Computed values

Q: What does r2SCAN give for Zr$_6$TaIn$_5$ in #65?
A: The colour CIELAB (L*) is 77, the colour CIELAB (a*) is -1, the colour CIELAB (b*) is 1 and the colour CIELAB (C*) is 2.

Task: estimate the r2SCAN result for Y$_3$Pt$_3$Zn in #63.
Answer: colour CIELAB (L*) 79, colour CIELAB (a*) 1, colour CIELAB (b*) 13 and colour CIELAB (C*) 13

Task: estimate the r2SCAN result for Li3PrSb2 (lithium praseodymium antimonide) in P-3m1.
Answer: colour CIELAB (L*) 69, colour CIELAB (a*) 4, colour CIELAB (b*) -1 and colour CIELAB (C*) 4

Task: estimate the r2SCAN result for TaVMn4 in F-43m.
Answer: colour CIELAB (L*) 81, colour CIELAB (a*) 1, colour CIELAB (b*) 0.00 and colour CIELAB (C*) 1